Computed values

An In atom (neighbours O at 2.08, 2.09, 2.17, 2.18 and 2.23 Å; nearest metal Ga at 2.96 Å; 4.73 Å from the defect) at an O vacancy with one H 3.2 Å away (charge 0; as H on metal; the missing O was bonded to 3 In and 1 Ga; the metals nearest to the vacant site are In at 1.9 Å, Zn at 2.1 Å, In at 2.3 Å, Ga at 3.0 Å and Ga at 3.5 Å) in low-density amorphous InGaZnO₄ (5.53 g/cm³) was studied in LAK on r²SCAN geometries (remark: not checked against measurements; a learned potential made the glass; the isotropic part lacks core polarization; this form is never the stable one in HSE06), where its isotropic hyperfine interaction with the indium-115 nucleus equals 111 MHz, its ¹¹⁵In hyperfine coupling tensor principal component (smallest in magnitude) equals 108 MHz, its intermediate-magnitude principal value of the ¹¹⁵In hyperfine tensor equals 109 MHz and its ¹¹⁵In hyperfine interaction along the principal axis of strongest coupling equals 115 MHz.
Gallium replacing phosphorus in indium phosphide (most favourable atomic arrangement for each defect charge) was studied in HSE06, where its minimum principal component of the elastic dipole tensor, charge state -1, Fermi level at the valence band maximum (positive for expansion) equals 0.7 eV, its intermediate principal component of the defect elastic dipole in charge state -1, Fermi energy at the valence-band maximum, positive for a defect that expands the host equals 6.4 eV and its maximum eigenvalue of the elastic dipole tensor Pij for q = -1 and EF = E_VBM (positive = expansive) equals 6.4 eV.
Within r²SCAN+rVV10//rev-vdW-DF2, H₂O₂(ads) → OOH(ads) + H(ads) on Ir(111) at a CO precoverage of 7.8 nm⁻² (surface cell area 1.03 nm²) (remark: the same calculation in rev-vdW-DF2 missed its lab check on clean surfaces' barriers; the layer rearranges into a higher form than its reference, and a lower one may exist; it binds differently on the clean surface) is found to have a ΔEa,app (covered − clean), with gas-phase reference states of 0.24 eV.
the aqueous cleavage of the Ge-H bond of Ge(SiH3)3-H (a cluster model of SiGe) by F⁻ with NH4⁺ (3 further explicit waters, etchant at 1 mol/L, its parts already together, direct path with no adduct) was studied in LC-ωPBE-D3(BJ)/SMD//B3LYP-D4 (remark: this method missed its lab check; ωB97M-V's barriers for Ge and SiGe are far above those from measured etch rates), where its overall free-energy barrier ΔG‡ (25 °C, largest climb from the reactants or any earlier minimum) equals 160.1 kJ mol⁻¹ and its log10 of the Eyring rate constant per bond (s⁻¹) at 25 °C and 1 M preassociated etchant equals -15.3.
The reaction SiCl3* → SiCl2* + Cl* (decomposition of an adsorbed fragment; the group's Cl moves to a surface Ge atom that is bonded to its site, and its Si atom bonds to a surface Ge atom that is bonded to its site) at neighbouring atoms of two dimers in one row (Ge-SiCl3 and Ge-Cl) on (001)-(2×1) surface of Ge, clean away from the reaction site (2.56 nm² surface cell) was studied in r²SCAN+rVV10 (remark: a state with two lone dangling bonds may have a lower, spin-polarized form), where its zero-point energy correction to the reaction energy equals -0.01 eV.
An ordered alloy with P on 1 of 8 N sites in titanium nitride (space group Fm3̄m) (neutral Ti8N7P cell of symmetry Fm-3m, in tension along [100], other stresses relaxed) was studied in PBEsol, where its true tensile stress σ at ε = 1% equals 5.02 GPa, its true tensile stress σ at ε = 2.5% equals 11.6 GPa, its true tensile stress σ at ε = 5% equals 20.1 GPa, its true tensile stress σ at ε = 7.5% equals 26.2 GPa, its true tensile stress σ at ε = 10% equals 30.2 GPa and its true tensile stress σ at ε = 12.5% equals 31.7 GPa.
Within LAK on r²SCAN geometries, a Zn atom (bonded to 5 O; 2.48 Å from the defect) at interstitial H (charge +1; as a hydroxyl; nearest metals Zn at 2.5 Å, In at 2.7 Å, Zn at 2.7 Å, In at 2.8 Å and Ga at 3.1 Å) in amorphous In-Ga-Zn oxide (In:Ga:Zn = 2:3:1) (remark: such values missed their lab check; a learned potential made the glass; includes a lasting rearrangement of the glass) is found to have a ⁶⁷Zn quadrupole coupling constant (C_Q) of 12.3 MHz.
Within rev-vdW-DF2, the band of the symmetric Ir-C stretch of CH bonded to two C and Ir (mixed with the skeletal bend at CH bonded to two C and Ir; one mode per cell) at the reacting site after the step O-H* + Ir(EtCp)(cod) → O-Ir(cod)* + EtCpH (cod = 1,5-cyclooctadiene) on α-cristobalite SiO₂(101) with a single-silanol density of 4.9 nm⁻² (cell area 1.6 nm²) (remark: the product may have lower forms) is found to have an average interatomic distance in the bonds that stretch of 2.086 Å.
Germanium replacing aluminum paired with lanthanum replacing aluminum in alpha-alumina (charge +2, spin 1/2, about C1 symmetry, nucleus: Al with 6 O at 1.78 to 2.24 Å, 2.24 Å from the atom with the most spin) was studied in DD-PBE0 on HSE06 geometries (remark: the isotropic part lacks core polarization), where its a_iso(²⁷Al) equals -22.4 MHz and its ²⁷Al anisotropic hyperfine constant b (A∥ = a + 2b) equals -0.28 MHz.
Iridium replacing gallium in monoclinic gallium oxide (most favourable atomic arrangement for each defect charge) was studied in DD-r²SCAN (remark: not checked against measurements), where its V_rel (q = 0) equals 3.9 Å3, its formation energy sensitivity to equibiaxial tensile strain in the (001) plane for the defect with charge 0, ∂E_form/∂ε equals -83 meV/% and its strain coefficient of the formation energy for uniaxial stress along [100], tension positive, charge state q = 0 equals -14 meV/%.
a C dangling bond back-bonded to three Si atoms near the interface of SiO₂ on the polar faces of 4H-SiC (model 3) (0.7 Å into the 4H-SiC from interface 2, the C face, (000-1), of 4H-SiC against SiO2, total charge +1, reaction: C-H → bare C + H in a nearby bond) was studied in r²SCAN + transition-state theory with a kT/h prefactor (remark: one path at one site in one model; the bonds that change differ from those named; the products have a lower arrangement; the same calculation in HSE06 missed its lab check), where its log10(k_rev/s⁻¹) with zero-point energy correction at 125 °C equals 5.2 and its log10(k_rev/s⁻¹) with zero-point energy correction at 400 °C equals 8.6.
Within optB88-vdW//rev-vdW-DF2, Al(CH₃)ClI* dissociating to Al(CH₃)Cl* + I* on Al/Cu-terminated η2-CuAl(001) (b < c < a) (remark: this method puts whole depositions too far uphill) is found to have a reaction energy at infinite separation of the adsorbed species of 0.01 eV.